{"formula": "amorphous SiO2 with 4.1 OH per nm²", "case": "band of the wag of CH2 bonded to C and N (mixed with the umbrella of CH3 bonded to C; 2 modes per cell) at the reacting site before the step (O)2Hf(NEtMe)2* + H2O → (O)2Hf(NEtMe)(OH)* + HNEtMe (earlier: Hf(NEtMe)4 binds at O-H and loses NEtMe as HNEtMe, then the grafted group loses NEtMe as HNEtMe to another O-H), 1.5 nm² cell", "xc": "DFT (PBEsol)", "remark": "such values missed their lab check in r2SCAN+rVV10; one small patch, and a learned potential made the glass", "intensity-weighted average harmonic wavenumber [cm⁻¹]": 1315}
{"formula": "pristine Ru(0001)", "case": "band of the antisymmetric C-H stretch of CH3 bonded to three Ru (6 modes per cell) at the reacting site after the step AlMe2* → AlMe* + Me* (earlier: AlMe3 monomer dissociates at its bond to Me), lateral cell size 1.0 nm²", "xc": "rev-vdW-DF2", "remark": "such values missed their lab check in r2SCAN+rVV10; one Me had left the Al atom beforehand, which the equation doesn't show; the product may have lower forms", "intensity-weighted average harmonic wavenumber [cm⁻¹]": 2755}
{"formula": "hydroxyl-terminated monoclinic HfO2(-111) with 2.3 terminal and 2.3 bridged OH per nm²", "case": "gain peak (mostly the wag of CH2 bonded to C and Si) in the infrared difference spectrum (after less before, reacting groups only, field normal to the surface, 20 cm-1 line width) of the step O-H* + Si(nPr)Cl3 → O-Si(nPr)Cl2* + HCl, lateral cell size 1.3 nm²", "xc": "r²SCAN+rVV10", "remark": "such values missed their lab check in r2SCAN+rVV10; the product may have lower forms", "harmonic frequency ω [cm⁻¹]": 1215}
{"formula": "θ-aluminum oxide", "sg": "#12", "case": "N_{O}-Si_{Al} pair, charge 0, at a 4-fold site of O, Cs symmetry, local vibrational mode: the only one, shared by the defect's N and Si", "xc": "HSE06 at r²SCAN's lattice", "remark": "its lab check passed, but had no case like this", "harmonic frequency ω [cm⁻¹]": 1031}
{"formula": "β-Si3N4(0001) surface terminated with 6.0 NH2 and 6.0 NH per nm²", "case": "band of the bend of NH bonded to two Si (the higher in wavenumber of 2 such; 3 modes per cell) at the reacting site before the step N-H* + HfBr4 → N-HfBr3* + HBr, lateral cell size 1.5 nm²", "xc": "rev-vdW-DF2", "remark": "such values missed their lab check in r2SCAN+rVV10", "intensity-weighted average harmonic wavenumber [cm⁻¹]": 1193}
{"formula": "pristine Mo(110)", "case": "band of the skeletal bend at CH bonded to two C and Co (mixed with the antisymmetric Co-C stretch of CH bonded to two C and Co; 2 modes per cell) at the reacting site after the step CoCp(CO)2 → Co(C5H5)(CO)* + CO*, lateral cell size 1.1 nm²", "xc": "DFT (PBEsol)", "remark": "such values missed their lab check in r2SCAN+rVV10; the product may have lower forms", "intensity-weighted average harmonic wavenumber [cm⁻¹]": 570}
{"formula": "Si(110) surface with all other sites capped by H", "case": "band of the symmetric B-H stretch of BH2 bonded to Ge (one mode per cell) at the reacting site after the step BH3(g) → BH2* + H* (at two bonded surface atoms (bare Ge and bare Ge)), lateral cell size 1.3 nm²", "xc": "r²SCAN+rVV10", "remark": "the product may have lower forms", "harmonic frequency ω [cm⁻¹]": 2574, "anharmonic frequency (Morse estimate) [cm⁻¹]": 2475, "harmonic frequency ω of the deuterated analog (D for H) [cm⁻¹]": 1861}
{"formula": "amorphous InGaZnO4 surface with 6.9 OH groups per nm²", "case": "band of the Hf-O stretch of O bonded to Ga and Hf (mixed with the Ga-O stretch of O bonded to Ga and Hf; one mode per cell) at the reacting site after the step O-H* + HfCl4 → O-HfCl3* + HCl, lateral cell size 1.2 nm²", "xc": "rev-vdW-DF2", "remark": "such values missed their lab check in r2SCAN+rVV10; one small patch, and a learned potential made the glass; the product may have lower forms", "harmonic frequency ω [cm⁻¹]": 805}